Compound	Symmetry	System	Method	Smallest vertical quasi-particle gap at the G₀W₀ level with an r²SCAN reference [eV]	E$_{g}$,dir − E$_{g}$ (G0W0 on r2SCAN) [eV]
Zn$_{4}$TeS$_{3}$	I$\bar{4}$2m, No. 121	start: r²SCAN	G0W0 from r2SCAN	2.99	0.00